{"formula": "Nb4Cu3", "sg": "Cmmm, no. 65", "case": "Hf_Nb center (15-fold site), 1 out of 16", "xc": "HSE06 hybrid DFT", "electronic density of states near the Fermi level (within about 0.4 eV) [states/eV per atom]": 0.691}
{"formula": "Be3ZnTe2S2", "sg": "Cmm2, no. 35", "xc": "GGA-PBEsol", "E_f [eV/atom]": -0.59}
{"formula": "TiIr3 (0001) surface", "sg": "P6_3/mmc, no. 194", "case": "8.8 Å thick film", "xc": "GGA-PBEsol", "surface energy γ [J m⁻²]": 2.71}
{"formula": "BaB6", "sg": "Pm-3m", "case": "(311) surface, 5.1 Å film", "xc": "r2SCAN meta-GGA", "mean nearest-neighbor separation [Å]": 1.852, "vertical distance between the film's topmost and bottommost nuclei [Å]": 4.551, "smallest interatomic separation [Å]": 1.606}
{"formula": "CsLiPbSe2", "case": "(001) film, about 10 Å thick (on the ordered crystal's own axes), with Rb for the outermost Cs", "xc": "HSE06 hybrid DFT", "ionization potential (IP) [eV]": 4.27}
{"formula": "V3W5", "sg": "Im-3m", "case": "Mo substituting for W (next to 8 W), 1 in 20", "xc": "HSE06 hybrid DFT", "substitution energy E_sub [eV]": -0.04}
{"formula": "CaV2O6", "sg": "C2/c, no. 15", "case": "W_V center, 1 out of 8", "xc": "DD-RSH-CAM", "theoretical energy gap between occupied and unoccupied states [eV]": 5.469, "M_tot per cell [μB]": 1, "max. atomic spin moment ms [μB]": 0.800}
{"formula": "Ta3Mo5", "sg": "Im-3m, no. 229", "xc": "r2SCAN meta-GGA", "unit cell dimension a [Å]": 6.400, "density [g/cm3]": 12.96, "mean nearest-neighbor separation [Å]": 2.771, "Mo–neighbour distance averaged over the 8 closest atoms [Å]": 2.771}
{"formula": "Co2PtNi3", "sg": "Amm2", "case": "(010) surface, 5.1 Å film", "xc": "r2SCAN meta-GGA", "remark": "doubtful: the cells may differ in a second way, such as a distortion that only some of them made, so their differences needn't come from the stated change", "surface energy γ [J m⁻²]": 2.25}
{"formula": "ScRh2Si2", "sg": "I4/mmm, no. 139", "case": "Ni_Rh center, 1 out of 10", "xc": "r2SCAN meta-GGA", "unit cell dimension a [Å]": 3.947, "lattice parameter c [Å]": 9.786, "⟨dNN⟩ (dopant site, 4-fold coordination) [Å]": 2.320, "relative change in volume per atom [%]": -1.093}
{"formula": "ordered Zr0.5Ti0.5Pd (110) surface", "sg": "P4/mmm, no. 123", "case": "6.5 Å thick film", "xc": "HSE06 hybrid DFT", "E_vac − EF [eV]": 3.82}
{"formula": "Zr2Ta3C5 (001) surface", "sg": "I4/mmm, no. 139", "case": "11.3 Å thick film", "xc": "TASK", "remark": "doubtful", "E_vac − EF [eV]": 2.18}
{"formula": "Cd2Zn3TeSSe3", "sg": "Pm, no. 6", "xc": "GGA-PBEsol", "E_f [eV/atom]": -0.56}
{"formula": "TiNi3Zn2 (110) surface", "sg": "P4/mmm, no. 123", "case": "3.8 Å thick film", "xc": "r2SCAN meta-GGA", "mean nearest-neighbor separation [Å]": 2.423, "vertical distance between the film's topmost and bottommost nuclei [Å]": 2.266, "smallest interatomic separation [Å]": 2.398}
{"formula": "SrPtH4", "sg": "Immm, no. 71", "case": "Au_Pt center, 1 out of 6", "xc": "DFT-LDA", "remark": "doubtful: it includes the strain energy of another functional's geometry", "substitution energy E_sub [eV]": 1.58}
{"formula": "B5N4As", "sg": "I-4m2, no. 119", "xc": "GFN1-xTB (tight binding)", "volume per atom [Å3/atom]": 7.3}